With r2SCAN+rVV10, we obtain for C16H14N2O in P-1, No. 2 an electron band mass of 4.30 m_e.